Computed values

1. Ni5Pt2Cu2 (No. 12): r2SCAN absolute local spin moment on Ni including SOC 0.79 μ_B, absolute local spin moment on Pt including SOC 0.27 μ_B, net spin magnetic moment including spin–orbit interaction 4.22 μB per formula unit
2. MnAu14Ge (No. 38): r2SCAN absolute local spin moment on Mn including SOC 4.27 μ_B
3. wolframite-type MnReO4 (P2/c): r2SCAN+U absolute local spin moment on Mn including SOC 4.09 μ_B, absolute local spin moment on Re including SOC 0.30 μ_B
4. Ti2CrPt2CuAl2 (No. 115): r2SCAN absolute local spin moment on Cr including SOC 0.45 μ_B
5. Ta2FeNi9 (No. 123): r2SCAN absolute local spin moment on Fe including SOC 3.27 μ_B, net spin magnetic moment including spin–orbit interaction 4.60 μB per formula unit
6. RbHgPuTe3 (No. 11): r2SCAN+rVV10 absolute local spin moment on Pu including SOC 4.76 μ_B, net spin magnetic moment including spin–orbit interaction 4.86 μB per formula unit
7. MnSbS2 (P2/c): r2SCAN absolute local spin moment on Mn including SOC 3.57 μ_B
8. TiAuZn (No. 187): r2SCAN absolute local spin moment on Ti including SOC 0.82 μ_B
9. AcMn2O6 (No. 162): r2SCAN+U absolute local spin moment on Mn including SOC 2.47 μ_B, net spin magnetic moment including spin–orbit interaction 5.02 μB per formula unit
10. Pu3Br3Cl4 (No. 220): r2SCAN+U absolute local spin moment on Pu including SOC 5.16 μ_B, net spin magnetic moment including spin–orbit interaction 16.60 μB per formula unit
11. Ac3Ni2GaO9 (P-3m1): r2SCAN+U absolute local spin moment on Ni including SOC 1.21 μ_B, net spin magnetic moment including spin–orbit interaction 2.00 μB per formula unit
12. RaEu2NiO5 (Immm): r2SCAN+U absolute local spin moment on Eu including SOC 5.95 μ_B, absolute local spin moment on Ni including SOC 1.59 μ_B